Calculations on CrHf₆Sn₂ [P6̄2m, hexagonal] with DFT-r2SCAN yield a distance between the nearest hafnium and chromium atoms of 2.65 Å and a distance between the nearest hafnium and tin atoms of 3.01 Å. Calculations on RhPdGaAl [P4mm] with DFT-r2SCAN yield a free-carrier plasma frequency of 6.00 eV, a Fermi-surface rms average of vF of 7.63 ×10⁵ m/s, a product of resistivity and mean free path of 11.8 ×10⁻¹⁶ Ω m², a minimum plasma energy ħω_p of 5.24 eV, a largest principal plasma frequency of 7.28 eV and an electrical resistivity times electron mean free path (ρ·λ) for transport along the best axis of 9.24 ×10⁻¹⁶ Ω m². Calculations on alluaudite-type Fe₂MnNa₂O₁₂P₃ with r²SCAN+U yield a V/N of 11.1 A^3/atom. Calculations on BiPd₃Sb [C2/m, monoclinic] with DFT-r2SCAN yield a palladium 4d occupation number per atom of 9.4, an occupied Pd 4d band center relative to the Fermi level of -3.07 eV, a bismuth 6s occupation number per atom of 1.8, an occupied Bi 6s band center relative to the Fermi level of -10.91 eV, a bismuth 6p occupation number per atom of 3.1 and an occupied Bi 6p band center relative to the Fermi level of -3.38 eV. With DFT-r2SCAN, we obtain for Ni₃RhSc₄ [Pmmm, orthorhombic] a free-carrier plasma frequency of 5.70 eV, a Fermi-surface rms average of vF of 5.77 ×10⁵ m/s, a product of resistivity and mean free path of 9.02 ×10⁻¹⁶ Ω m², a minimum plasma energy ħω_p of 5.04 eV, a largest principal plasma frequency of 6.10 eV and an electrical resistivity times electron mean free path (ρ·λ) for transport along the best axis of 8.08 ×10⁻¹⁶ Ω m². With DFT-HSE06, we obtain for Nb₂O₉Ra₃V [P3̄m1, trigonal] a calculated min. direct gap of 1.92 eV and a calculated Eg^SOC of 1.74 eV. Calculations on Ag₂AlSiSr [Imm2, orthorhombic] with DFT-r2SCAN yield an average interband contribution to Im(ε) in the 800–2500 nm range of 12. Calculations on Cl₆K₂LiMn [P3̄m1, trigonal] with r²SCAN+U+rVV10 yield an interband contribution to ε2 at 0.5 eV of 3.4, an interband contribution to ε2 at 0.75 eV of 0.01, an interband contribution to ε2 at 1 eV of 0.00, an interband contribution to ε2 at 1.25 eV of 0.35, an interband contribution to ε2 at 1.5 eV of 3.9 and an interband contribution to ε2 at 2 eV of 0.46. With r²SCAN+rVV10, we obtain for AsBi₃Sc₄ [Cmmm, orthorhombic] a bulk modulus B of 72 GPa. With DFT-r2SCAN, we obtain for BiIrO₆Sc [P3̄1c, trigonal] a B/G ratio of 2.05, a compressional wave velocity of 5.19 km/s, a speed of sound (transverse waves) of 2.82 km/s, an average sound velocity of 3.15 km/s, a Debye characteristic temperature of 397 K and a κL,min of 1.1 W/m·K. Calculations on AtEuH [P4/nmm, tetragonal] with r²SCAN+rVV10 yield a saturation magnetization of 1.03 T. Calculations on As₄BaPd₈ [I4/m, tetragonal] with DFT-r2SCAN yield a Fermi-level density of states of 0.41 per eV per atom. Calculations on Nb2Pt3 [Immm] with DFT-r2SCAN yield a 450 nm reflectance of 52 %, a 550 nm reflectance of 52 %, a 633 nm reflectance of 54 % and a 650 nm reflectance of 55 %. With r²SCAN+U, we obtain for La2CuCoO6 [R-3] a mass per unit volume of 7.08 g/cm3. Calculations on KNa₃O₅W [C2/m, monoclinic] with DFT-r2SCAN yield a stiffness matrix element C44 of 13.2 GPa, a stiffness matrix element C55 of 33.6 GPa, a stiffness matrix element C66 of 49.1 GPa, a stiffness matrix element C15 of 1.3 GPa, a stiffness matrix element C25 of -1.1 GPa and a stiffness matrix element C35 of 0.4 GPa. Calculations on EuZrP2 [R-3m] with DFT-r2SCAN yield a V/N of 21.7 A^3/atom. Calculations on Si(NH₃)₂F₄·2NH₃ [Cmce, orthorhombic] with r²SCAN+rVV10 shifted to the HSE06 gap yield an a-axis refractive index at 589 nm of 1.42, a refractive index nb at 589 nm of 1.42 and a refractive index nc at 589 nm of 1.45. Calculations on La₄Pt₇ [C222, orthorhombic] with DFT-r2SCAN yield a density of states at the Fermi level with spin-orbit coupling of 0.54 per eV per atom and a spin-orbit-corrected cohesive energy E_coh of 5.81 eV atom⁻¹. Calculations on La₃O₂Sn [I4/mmm, tetragonal] with DFT-r2SCAN yield a density of states at the Fermi level with spin-orbit coupling of 0.36 per eV per atom. With r²SCAN+rVV10, we obtain for BaCuLaSe₂Te [Cmcm, orthorhombic] a formation enthalpy of -1.74 eV atom⁻¹. Calculations on CoCrTi₂ [Fm3̄m, cubic] with DFT-r2SCAN yield a titanium 3d occupation number per atom of 2.9, an occupied Ti 3d band center relative to the Fermi level of -1.92 eV, a chromium 3d occupation number per atom of 5.2, an occupied Cr 3d band center relative to the Fermi level of -2.06 eV, a cobalt 3d occupation number per atom of 7.8 and an occupied Co 3d band center relative to the Fermi level of -2.49 eV. With DFT-r2SCAN, we obtain for Al₂Pt₈Ta [C2/m, monoclinic] a Fermi-level density of states of 0.58 per eV per atom. Calculations on Cl₈KNpSn₂ [P1̄, triclinic] with r²SCAN+U yield a site-resolved magnetic moment (Np) of 3.71 Bohr magnetons. Calculations on I₆Sn₂V [C2/m, monoclinic] with r²SCAN+U+rVV10 yield a distance between the nearest vanadium and iodine atoms of 2.89 Å and a distance between the nearest tin and iodine atoms of 3.12 Å.